Ag2HgGeS4 [No. 121] / r²SCAN / electrons per atom (filled shells, Ag 4d) 9.8 / band centre from the valence band top (filled shells, Ag 4d) -3.08 eV / electrons per atom (filled shells, Hg 5d) 10 / band centre from the valence band top (filled shells, Hg 5d) -6.76 eV / electrons per atom (filled shells, Ge 4s) 1.2 / band centre from the valence band top (filled shells, Ge 4s) -10.62 eV
Cu2MgSnTe4 [No. 121] / r²SCAN+rVV10 / electron density of states mass 0.42 m_e / effective density of conduction states at 300 K 6.8e+18 per cm³ / distance to the next conduction band 1.20 eV / hole mass 0.56 m_e / hole density of states mass 1.4 m_e / effective density of valence states at 300 K 4e+19 per cm³
Ni2FeTe3 [No. 11] / r²SCAN+rVV10 / log moment slope with log volume 0.50 / hydrostatic bulk modulus 35.0 GPa
Pt3AuB [No. 12] / r²SCAN / bulk modulus 218 GPa